{"compound": "CaNbPd6", "space_group": "P4/mmm", "method": "rev-vdW-DF2", "remark": "doubtful", "density of states within about 0.4 eV of the Fermi energy [states/eV per atom]": 0.474}
{"compound": "La5ZnPb3", "space_group": "P63/mcm", "system": "neutral zinc vacancy (V_{Zn}), 36-atom simulation cell", "method": "GGA-PBEsol", "density of states within about 0.4 eV of the Fermi energy [states/eV per atom]": 1.137}